DFT results

Crystal & Symmetry & System & Method & Result \\
\hline
tetragonal RbSbClF$_3$ & I-42m & - & r2SCAN meta-GGA & magnetic moment 0.00 μ_B/atom \\
tetragonal actinium oxybromide & P4/nmm & anion: Br & r2SCAN meta-GGA & reaction energy for hydrolysis to HBr 1.09 eV per H₂O \\
orthorhombic lutetium oxide iodide & Pmmn & - & r²SCAN+D4 & lowest zone-center optical phonon frequency 23 cm⁻¹; frequency of the highest optical mode at the Γ point (LO–TO splitting included) 538 cm⁻¹ \\
trigonal SbTeO$_3$Br & P3m1 & - & r²SCAN, static, by perturbation theory & powder-averaged static SHG coefficient 9.99 pm/V; largest static nonlinear optical coefficient d for parallel polarisations 14.50 pm/V \\
tetragonal In$_4$La$_3$Ge & I4/mcm & - & r2SCAN meta-GGA & magnetic moment 0.00 μ_B/atom \\
orthorhombic PtRhRe & Pnma & - & DFT-LDA & magnetic moment 0.00 μ_B/atom \\
rhombohedral lead bromide fluoride & R-3m & - & r²SCAN+rVV10 & magnetic moment 0.00 μ_B/atom \\
rhombohedral ScAgTe$_2$ & R-3m & temperature: 600, bands: hse06, carriers: electrons, doping: 19 & perturbation theory (r²SCAN) & high-frequency dielectric constant used as input to AMSET 12.4 \\
rhombohedral AgYO$_2$ & R-3m & - & HSE06 hybrid DFT & calculated min. direct gap 4.36 eV; ρ 5.75 g cm⁻³; energy above the convex hull of competing phases -20 meV/atom \\
NaNiAs & P4/nmm & wavelength: 633, thickness: 10 & PBEsol, from the optical spectrum & intraband plasma energy ħω_p 4.52 eV \\
rhombohedral Pb$_6$TlS$_7$ & R-3 & - & DFT (PBEsol) & formation enthalpy -0.49 eV per atom \\
Sr3Bi2O3Te3 & R3m & - & r²SCAN+rVV10 & ρ 6.28 g cm⁻³; energy above the convex hull of competing phases 72 meV/atom; cohesive energy 4.20 eV per atom \\
Nb6C3P2Cl2 & P-3m1 & - & r²SCAN+rVV10 & ρ 6.27 g cm⁻³; energy above the convex hull of competing phases 16 meV/atom; cohesive energy 6.68 eV per atom; D(E$_F$) 0.39 per eV per atom \\
tetragonal silver tetrachloroaluminate & I-42m & - & r²SCAN+rVV10 & formation enthalpy -1.46 eV per atom \\
tetragonal HgPbSiS$_4$ & I-4 & - & HSE06 hybrid DFT & calculated band gap 2.33 eV \\
orthorhombic perovskite lead(II) zirconate & Pbam & - & DD-r²SCANH with spin-orbit coupling & calculated band gap 4.08 eV \\